Calculated properties

crystal & space group & functional & remark & net spin moment [μ_B/atom] \\
\hline
Y16C7NS8 & No. 2 & HSE06 & - & 0.00 \\
zinc nickel oxide (Zn15NiO16) & No. 8 & r2SCANh & the magnetic order is undecided & 0.06 \\
Pr2NCl3 & No. 72 & r2SCAN+rVV10 & 4f moments left out & 0.00 \\
tantalum aluminum silicide (Ta3Al2Si4) & No. 5 & r2SCAN & - & 0.00 \\
ordered Ba0.5Sr0.5ZrO3 & No. 107 & r2SCAN & - & 0.00 \\
CeIrSi2 & Cmcm & r2SCAN & - & 0.00 \\
Re-Ga compound ReGa2 & No. 70 & r2SCAN & - & 0.16 \\
lead sulfide (PbS3) & No. 41 & r2SCAN+rVV10 & - & 0.00 \\
gadolinium zirconium oxide (Gd4Zr3O12) & No. 2 & r2SCAN & the magnetic order is undecided & 0.00 \\
iridium zinc silicide (Ir16ZnSi15) & No. 8 & r2SCAN & - & 0.00 \\
zirconium titanium nitride (ZrTi2N4) & No. 62 & r2SCAN & - & 0.00 \\
Zr8C2N & C2/m & r2SCAN & - & 0.00 \\
hafnium molybdenum germanide (Hf3Mo2Ge3) & No. 193 & r2SCAN & - & 0.00 \\
CdGe2O5 & No. 2 & r2SCAN+rVV10 & - & 0.00 \\
ordered CdSiAs0.5P1.5 & No. 5 & HSE06 & - & 0.00 \\
Pr12Ni6Ge & Im-3 & r2SCAN & 4f moments left out & 0.00 \\
Ca-Mn-Bi compound CaMn2Bi2 & No. 164 & r2SCAN & - & 0.00 \\
Sr3Ca4Co4Ge(PO4)8 & No. 1 & r2SCAN+U & - & 0.00 \\
U-Pt-Zn compound UPtZn & No. 62 & r2SCAN & the magnetic order is undecided & 0.00 \\
V-Tc compound V8Tc & No. 148 & r2SCAN & the magnetic order is undecided & 0.14 \\
gold(I) fluoride & No. 225 & r2SCAN & - & 0.00 \\
Sc15NbGe32 & Cm & r2SCAN & - & 0.00 \\
Cs2Pb2Te3 & C2/c & r2SCAN+rVV10 & - & 0.00 \\
hafnium monoxide & No. 225 & r2SCAN & - & 0.00 \\
BaCuS3 & P21 & r2SCANh & - & 0.00 \\
Sn2As2Se5 & No. 164 & HSE06+D3 & - & 0.00 \\
Fe-Pd-In compound FePd6In & No. 123 & r2SCAN & - & 0.58 \\
zirconium iron germanide (ZrFeGe2) & No. 55 & r2SCAN & - & 0.00 \\
Zr-Nb-Ni compound ZrNbNi6 & No. 25 & r2SCAN & - & 0.00 \\
potassium yttrium sulfide (KYS2) & No. 166 & r2SCAN+rVV10 & - & 0.00 \\
LiCu11(PO4)4 & No. 8 & r2SCANh & - & 0.00 \\
Y-123 & No. 47 & r2SCAN+rVV10 & - & 0.00 \\